Calculated properties

compound, case, functional, remark, result
α-cristobalite SiO2(101) with 4.9 single silanols per nm², "etch step (*NH)SiF(CH3)2 + HCl(g) → *NH2 + SiClF(CH3)2(g) (HCl breaking the last Si-N back bond), 1.63 nm² cell", r2SCAN+rVV10, this method missed its lab check on barriers; a higher saddle may lie on the way; the saddle covers only a later part of the step; the saddle covers only part of the step, energy barrier for the back reaction from the adsorbed product complex 0.68 eV
an O vacancy near the interface of Al2O3 on Al0.25Ga0.75N(0001), "2.7 Å into the amorphous Al2O3 from interface 1, the Ga face, (0001), of Al0.25Ga0.75N against Al2O3, total charge +2, reaction: H in the O vacancy + H on a nearby anion → the vacancy + H2", HISS, one path at one site in one model; the products have a lower arrangement; not checked against measurements, "activation energy for the reverse reaction, E_a,r 0.59 eV; total-energy change from initial to final state 0.60 eV"
a Ge dangling bond (backed by two Si and one Ge) near the interface of SiO2 on relaxed Si0.75Ge0.25(001), "1.4 Å into the Si0.75Ge0.25 from interface 1, total charge +1, reaction: Ge-H + H in a bond of the channel → bare Ge + H2", HSE06 hybrid DFT, one path at one site in one model; this method missed its lab check, "activation energy for the reverse reaction, E_a,r 0.82 eV"
a-Si3N4 with 4.3 NH2/nm² and 4.3 NH/nm², "etch step (*N)3Si(NH2) + HF(g) → (*N)2SiF(NH2) + *NH (HF breaking the Si-N back bond), Si site with initial Si-N bond lengths of 1.73, 1.73, 1.79 and 1.79 Å, cleavage of the 1.79 Å bond, 1.16 nm² surface cell", HSE06-D3(BJ)//r2SCAN+rVV10, "r2SCAN+rVV10 missed its lab check on barriers; a higher saddle may lie on the way; its edge-sharing tetrahedra may be unusually reactive; one patch of a glass that a learned potential made; one site of one small amorphous model; the product has a lower form; the surface is metastable, as it has a lower form", ΔE‡_rev 1.72 eV